First-principles data

## SrPd2Sb2, (100) film, about 14 Å thick, with Ni for the outermost Pd
DFT (PBEsol) results
work function: 4.0 eV